According to DFT-r2SCAN, S on N's site next to a vacancy of Al in wurtzite AlN [P63mc] (net spin 2 μB at charge 0 and 1 μB at charge -1, in a metastable form at charge -1) (remark: such values missed their lab check) has a full width at half maximum of the emission band at 0 K for electron capture at charge 0 of 0.42 eV and a PL FWHM (0 K, hole capture, initial charge -1) of 0.44 eV.

According to DFT-r2SCAN, N<sub>O</sub> in θ-aluminium oxide (3-fold Al-coordinated O site, mean distance 1.79 Å, total magnetic moment 1 μB for q = 0 and 0 μB for q = -1, metastable configuration for q = -1) (remark: such values missed their lab check) has a full width at half maximum of the emission band at 0 K for electron capture at charge 0 of 0.74 eV and a PL FWHM (0 K, hole capture, initial charge -1) of 0.71 eV.

At the DD-r2SCAN level, Sb<sub>Y</sub> in cubic yttrium(III) oxide (Y site surrounded by 6 O atoms averaging 2.28 Å away, m<sub>tot</sub>(q = -3) = 1 μB, m<sub>tot</sub>(q = -4) = 0 μB) (remark: it has rearranged away from the named sites; one charge is never the lowest (negative U); the same atoms are lower as another defect; the host also self-traps holes; such values missed their lab check) shows a PL FWHM (0 K, hole capture, initial charge -4) of 0.47 eV.

At the DFT-r2SCAN level, Co<sub>Sn</sub> in tetragonal rutile stannic oxide (spin magnetic moments of 1 and 2 μB in charge states 0 and -1, respectively, metastable in charge state -1) (remark: a lower electronic state was found; such values missed their lab check) shows a PL FWHM (0 K, hole capture, initial charge -1) of 0.49 eV.